According to binary-encounter-Bethe (BEB) theory on G0W0 levels//ωB97X-D3(BJ), gaseous MoI2 (name: molybdenum diiodide) (remark: not checked against measurements) has a total electron ionization cross section at 70 eV of 17.0 Å², a total electron ionization cross section at 100 eV of 15.6 Å², a total electron ionization cross section at 200 eV of 11.5 Å², a total electron ionization cross section at 500 eV of 6.42 Å² and a total electron ionization cross section at 1000 eV of 3.81 Å².
At the binary-encounter-Bethe (BEB) theory on G0W0 levels//ωB97X-D3(BJ) level, gaseous P(OEt)3 (name: triethoxyphosphine) (remark: not checked against measurements) shows a total electron ionization cross section at 70 eV of 25.8 Å², a total electron ionization cross section at 100 eV of 25.4 Å², a total electron ionization cross section at 200 eV of 20.5 Å², a total electron ionization cross section at 500 eV of 12.2 Å² and a total electron ionization cross section at 1000 eV of 7.44 Å².